DFT results

AuCrPd$_{3}$ (C2/c, No. 15), (001)-oriented surface, 9.0 Å thick film by PET-OMat-S (machine-learned potential) (remark: not the ground state) -> specific surface energy 1.25 J m-2
σ-Ni$_{2}$O$_{7}$P$_{2}$ (P2$_{1}$/c, No. 14), (010)-oriented surface, 4.9 Å thick film by HSE06 (remark: not the ground state) -> specific surface energy 0.60 J m-2